DFT results

When MgSrBa (space group Imma) is calculated with PET-MAD-S 1.6 (machine-learned potential), the shear modulus (Hill average) is 8.27 GPa, the Young's modulus (Hill average) is 20.07 GPa, the Poisson's ratio (Hill average) is 0.214, the longitudinal speed of sound in a polycrystal is 2.773 km/s, the transverse speed of sound in a polycrystal is 1.673 km/s and the elastic Debye temperature is 152.9 K.